First-principles data

Q: What does r2SCAN meta-GGA give for AgZnSb (silver zinc antimonide) in Aem2, no. 39?
A: The ε2^inter(0.5 eV) is 5.7, the ε2^inter(0.75 eV) is 9.4, the ε2^inter(1 eV) is 9.1, the ε2^inter(1.25 eV) is 9.3, the ε2^inter(1.5 eV) is 12 and the ε2^inter(2 eV) is 29.

Q: What does HSE06 hybrid DFT give for AgCd2AlS4 (silver cadmium aluminum sulfide) in I-42m, no. 121?
A: The calculated minimum direct energy gap is 2.50 eV and the calculated band gap including spin-orbit coupling is 2.46 eV.

Q: What does r2SCAN meta-GGA give for intermetallic Sr3AgAu2 in Cmmm, no. 65?
A: The electric field gradient (EFG) Vzz at silver nuclei is 1.03 ×10²¹ V/m² and the electric field gradient asymmetry η at the silver nucleus is 0.54.

Task: estimate the r2SCAN meta-GGA result for intermetallic LaPd4ZnAl2 in R-3m, no. 166.
Answer: density of states at the Fermi level 0.42 per eV per atom

Task: estimate the r²SCAN+rVV10 result for K2Tl2CdCl6 (potassium thallium cadmium chloride) in C2/m, no. 12.
Answer: 3p orbital population per K atom (occupied states) 6.0, DOS-weighted average of E − E_VBM over occupied K 3p states -11.83 eV, 6s orbital population per Tl atom (occupied states) 1.9, DOS-weighted average of E − E_VBM over occupied Tl 6s states -3.06 eV, 6p orbital population per Tl atom (occupied states) 0.8 and 4d orbital population per Cd atom (occupied states) 10

Q: What does r2SCAN meta-GGA give for RhPt2Cu in R-3m?
A: The 400–700 nm absorption cross section per volume of a sphere in water in the small-particle limit is 12 μm²/μm³ and the 700–1350 nm absorption cross section per volume of a sphere in water in the small-particle limit is 2.0 μm²/μm³.

Task: estimate the r2SCAN meta-GGA result for intermetallic HfCo4Ag in F-43m, no. 216.
Answer: magnetization M 0.99 μB per atom

Q: What does r²SCAN+rVV10 give for Ba8As5S in I-4?
A: The 5p orbital population per Ba atom (occupied states) is 6.0, the occupied Ba 5p band center relative to the Fermi level is -12.94 eV, the 4s orbital population per As atom (occupied states) is 1.8, the occupied As 4s band center relative to the Fermi level is -8.70 eV, the 4p orbital population per As atom (occupied states) is 4.9 and the occupied As 4p band center relative to the Fermi level is -0.71 eV.

Task: estimate the r2SCAN meta-GGA result for intermetallic Ti6Zn5In in Immm, no. 71.
Answer: 3d orbital population per Ti atom (occupied states) 3.1, occupied Ti 3d band center relative to the Fermi level -1.49 eV, 3d orbital population per Zn atom (occupied states) 9.9, occupied Zn 3d band center relative to the Fermi level -7.25 eV, 5s orbital population per In atom (occupied states) 1.3 and occupied In 5s band center relative to the Fermi level -6.39 eV

Q: What does r2SCAN meta-GGA give for HfMnSi (hafnium manganese silicide) in Pnma, no. 62?
A: The G is 105 GPa, the Young's modulus E is 251 GPa, the transverse contraction ratio is 0.20, the calculated density is 9.26 g/cm3, the modulus of hydrostatic compression is 137 GPa and the elastic anisotropy index Aᵁ is 0.26.

Task: estimate the r²SCAN+rVV10 result for RbBBr4 in Cmcm, no. 63.
Answer: magnitude of the B quadrupole coupling constant 0.076 MHz and highest ν_NQR(B) 0.039 MHz

Task: estimate the r2SCAN meta-GGA result for Cs2LiGa3F12 in R-3m.
Answer: 5p orbital population per Cs atom (occupied states) 5.9, DOS-weighted average of E − E_VBM over occupied Cs 5p states -4.32 eV, 4s orbital population per Ga atom (occupied states) 0.4, DOS-weighted average of E − E_VBM over occupied Ga 4s states -5.15 eV, 4p orbital population per Ga atom (occupied states) 0.6 and DOS-weighted average of E − E_VBM over occupied Ga 4p states -3.21 eV